First-principles data

N_O defect near the interface between amorphous HfO2 and the amorphous InGa3Zn2O8 beneath it (d = 1.5 Å from interface 1 into a-InGa3Zn2O8, first shell 2 Ga / 1 Hf) was studied in TASK (remark: one site in one model; a nearby site is lower; a lower state of another sort isn't counted; includes a wider rearrangement of the stack; not converged with the cell's size; an unsure charge correction; its depth differs with its charge; the same calculation in HSE06 missed its lab check), where its effective correlation energy U (charge +4) equals 0.40 eV and its effective correlation energy U (charge +3) equals 0.75 eV.
Within hybrid DFT (HSE06), In_Hf defect near the interface between amorphous HfO2 and the amorphous InGaZn4O7 beneath it (1.1 Å from interface 2 in a-HfO2, coordinated by 6 O) (remark: one site in one model; a metastable level; not converged with the cell's size; this method missed its lab check; includes rebonding) is found to have a vertical level above valence band of amorphous InGaZn4O7 (charge 0 to -1) of 2.70 eV, a relaxation energy after the vertical transition (charge 0 to -1) of 1.55 eV and a mass-weighted displacement ΔQ between the charge states (0/-1) of 20.7 amu^½ Å.
Within r2SCAN on HSE06 geometries, a cobalt dopant on a hafnium site (CoHf) in zircon-type hafnium silicate (charge +1, spin 3, about C1 symmetry, nucleus: O with 1 Si at 1.67 Å and 1 Hf at 2.15 Å, 2.86 Å from the atom with the most spin) (remark: a lower, rearranged state exists; the ground state is unsure; in a test radical the isotropic part was over 25% off the all-electron value) is found to have an isotropic ¹⁷O hyperfine coupling a of -13.1 MHz and an axial ¹⁷O hyperfine coupling b (A∥ = a + 2b) of -16.1 MHz.
the reaction NbF5* → NbF4* + F* on Si-terminated NbSi2(10-12) precovered with 9.8 H per nm² (1.53 nm² cell) was studied in harmonic transition-state theory on rev-vdW-DF2 (remark: this method missed its lab check on clean surfaces' barriers; the layer rearranges into a higher form than its reference, and a lower one may exist; may be too fast, as any rise to the separated fragments isn't counted), where its log10 of the reaction probability per collision from the gas (300 °C, if the layer doesn't block it) equals -4.1.
N2O* dissociation to N2* and O* on the Rh(111) surface with 1.9 preadsorbed EtCp ligands per nm² (1.57 nm² surface supercell) was studied in RPBE//rev-vdW-DF2 (remark: no saddle was found on the path; the clean surface's cell may differ in width; the top lies below the separated reactants or products), where its energy of the proposed path's top less that on the clean surface, both relative to the gas equals -0.13 eV.
the bcc W Σ5 (210)[001] symmetrical tilt grain boundary containing Ag (substitutional (W replaced), solute loading 1.11 atoms per nm²) was studied in PBEsol+SOC + Landauer transport (remark: the same calculation in r2SCAN missed its lab check on pure metals' clean boundaries; may not be converged), where its specific resistance added to the clean boundary's equals 0.1 fΩ m², its specific resistance equals 1.69 fΩ m², its mean electron reflection probability equals 57.2 % and its Landauer conductance per area equals 0.3390 ×10¹⁵ S/m².
silicon substituted for carbon near the interface of SiO2 with the (11-20) face of 4H-SiC (2.0 Å into the 4H-SiC from interface 1, at a site bonded to 4 Si, Fermi level at the VBM of 4H-SiC, against Si and graphite) was studied in DFT (r2SCAN) (remark: one site in one model; includes a wider rearrangement of the stack; not checked against measurements), where its formation energy (charge +2) equals 1.82 eV, its formation energy (charge +1) equals 2.16 eV, its formation energy (charge 0) equals 2.55 eV, its formation energy (charge -1) equals 5.27 eV and its formation energy (charge -2) equals 8.31 eV.
Sb at the Cu(111)/TiN(111) coincidence interface with N-terminated TiN (area per solute 0.66 nm², supercell with 4:3 surface cells, rotation angle 30°, in-plane strains in TiN of -2.4% and -2.4%) was studied in DFT (r2SCAN) (remark: not checked against measurements; an idealized interface, with no sites tried inside the TiN), where its free-surface segregation energy from a substitutional site in bulk Cu (negative if bound) (solute on the TiN fracture surface) equals -2.14 eV.
the gas-phase dissociative ionization e⁻ + Ni(allyl)(hfac) → Ni(hfac)⁺ + allyl + 2 e⁻ (hfac: hexafluoroacetylacetonato) was studied in PBE0-D3(BJ)//ωB97X-D3(BJ) (remark: not checked against measurements), where its thermochemical threshold energy at 0 K equals 10.63 eV.
Within r2SCAN on r2SCAN+rVV10 geometries, 2H-WS2 (P63/mmc) with a substitutional Hf_W density of 7.7×10²⁰ cm⁻³ (4.17% of the W sublattice) (non-SOC calculation, bulk layered phase, ordered array of charge-neutral dopants, undoped lattice constants from r2SCAN+rVV10) (remark: not checked against measurements; its carriers just fill a band of the ordered array, and might be free in a random alloy) is found to have a shift of the valence band edge on doping (aligned at the host's cores) of 0.137 eV, a spectral weight kept by the valence band edge of 89 %, a share of the valence band edge on Hf of 3.2 %, a shift of the conduction band edge on doping (aligned at the host's cores) of 0.049 eV, a spectral weight kept by the conduction band edge of 95 % and a share of the conduction band edge on Hf of 0.4 %.
A Ga atom (neighbours O at 1.87, 1.96, 2.03 and 2.04 Å; H at 1.58 Å; nearest metal Zn at 2.93 Å; 1.58 Å from the defect) at an O vacancy holding two H (charge +2; as one H on metal and a hydroxyl; the missing O was bonded to 1 In and 2 Ga; nearest metals Ga at 1.9 Å, Ga at 2.2 Å, In at 2.8 Å, In at 3.4 Å and In at 3.5 Å) in amorphous oxide with a metal composition of In:Ga:Zn = 3:1:1 was studied in HSE06 on r2SCAN geometries (remark: such values missed their lab check; a learned potential made the glass), where its quadrupole coupling C_Q of ⁷¹Ga equals -29.9 MHz and its field-gradient asymmetry η equals 0.38.
The band of the antisymmetric Co-C stretch of CH bonded to two C and Co (one mode per cell) at the reacting site after the step CoCp(CO)2 → Co(C5H5)(CO)* + CO* on Ru(0001) (clean) (1.0 nm² supercell) was studied in rev-vdW-DF2 (remark: the product may have lower forms), where its mean length of the stretching bonds equals 2.081 Å.